HSE06-D3(BJ)//r2SCAN+rVV10 with a ωB97M-V cluster correction gives the reaction AsH3(g) → AsH2* + H* (dissociative adsorption) at two bonded surface atoms (bare Si and bare Si) on otherwise H-passivated Si(110) surface (1.25 nm² slab cell) (remark: not checked against measurements) a precursor-state adsorption energy before reaction (negative = bound) of -0.88 eV and a reaction energy ΔE, separated reactants → product of -2.62 eV.